Calculations on CsSrSb2As2 [Pm] with PBEsol yield a near-Fermi-level density of states (DOS, window half-width ≈ 0.2 eV) of 0.334 states/eV per atom, a Hill shear modulus of 10.87 GPa, a Hill-averaged Young's modulus of 28.72 GPa, a Poisson's ratio from the Hill-averaged bulk and shear moduli of 0.321, a polycrystalline longitudinal elastic wave velocity vl of 2.784 km s⁻¹ and a transverse wave speed cT in a polycrystalline solid of 1.430 km s⁻¹.
Calculations on tetragonal NbTa₅ [P4/mmm] with HSE12+SOC yield a near-Fermi-level density of states (DOS, window half-width ≈ 0.2 eV) of 1.065 states/eV per atom.